Computed values

With optB88-vdW//rev-vdW-DF2, we obtain for Cl loss from Ta(NH2)Cl3* to give Ta(NH2)Cl2* and Cl* on the N-terminated (10-11) facet of epsilon-TaN (remark: this method puts whole depositions too far uphill) a reaction energy (each species adsorbed separately) of -0.63 eV.
Calculations on the gas-phase oxidative addition Cu(hfac) + SiH4 → CuH(SiH3)(hfac) (hfac: hexafluoroacetylacetonate) with PW6B95-D3(BJ)//ωB97X-D3(BJ) (remark: the same calculation in ωB97M-V missed its lab check on transition metals' reaction enthalpies; a species has a lower, rearranged form; a species is a high-lying triplet, not what would really form) yield a reaction enthalpy at 298 K of 201.9 kJ/mol.
With ωB97M-V//ωB97X-D3(BJ), we obtain for the gas-phase oxidative addition IrCp(CO) + CH4 → IrH(CH3)Cp(CO) (remark: this method missed its lab check on activation energies; strong spin-orbit coupling is left out) an activation enthalpy at 298 K (from separated reactants, triplet path) of 141.9 kJ/mol.
With rev-vdW-DF2//r2SCAN+rVV10, we obtain for the etch step *Hf + *NH2 + HBr(g) → *Hf-Br + NH3(g) (HBr turning NH2 into NH3) on aminated monoclinic HfO2(001) with bridging NH2 and OH densities of 3.8 and 3.8 nm⁻² (in-plane supercell area: 1.06 nm2) (remark: not checked against measurements; a better way to the gas may need less; the surface is metastable, as it has a lower form) a desorption energy of the gaseous product of 1.05 eV.